First-principles data

According to r2SCAN+rVV10, the (211) surface of antipolar orthorhombic (Pbca) ZrO2 (long axis a, with water at a chemical potential of -1.0 eV from a free molecule's energy at 0 K, lowest termination found) (remark: not checked against measurements) has a water coverage of 8.8 H2O per nm².